Calculated properties

* In₃O₆V (#206): DFT-HSE06 average volume per atom 12.3 Å^3/atom
* CdNb₂O₈Ti (#3): DFT-r2SCAN average volume per atom 11.8 Å^3/atom